Computed values

| formula | space group | system | functional | result |
|---|---|---|---|---|
| AlNZr<sub>3</sub> | - | (110) slab, roughly 10 Å in thickness, outermost Al sites occupied by In | HISS | calculated E<sub>g</sub> 0.00 eV |
| CHf<sub>3</sub>N<sub>2</sub>Nb | I4mm | (100) facet, film thickness 9.0 Å | HSE06 hybrid DFT | E<sub>vac</sub> − E<sub>F</sub> 2.91 eV |